First-principles data

compound; system; method; remark; E_f + Em (lowest formation energy, long-range migration barrier), q = +1 [eV]
interstitial H in a non-crystalline In-Ga-Zn mixed oxide (In:Ga:Zn = 10:1:1 by moles of metal); 177-atom supercell, sample 5, EF at the CBM, referenced to ½H2; HSE06 (relaxed in HSE06); "a learned potential made the glass; the activation energy is too high, to judge by measurements"; -0.28
interstitial H in a-InGaZnO4 at a reduced density of 5.53 g/cm³; 168-atom supercell, sample 6, EF at the CBM, referenced to ½H2; DFT-HSE06; "a learned potential made the glass; the activation energy is too high, to judge by measurements"; 0.50